First-principles data

Compound	Method	Remark	E_segr vs the same defect in bulk IrAl (<0 = bound) [eV]
Al vacancy migration along the Σ3 [1-10](111) symmetric tilt GB of IrAl (CsCl structure)	RPBE	not checked against measurements	1.61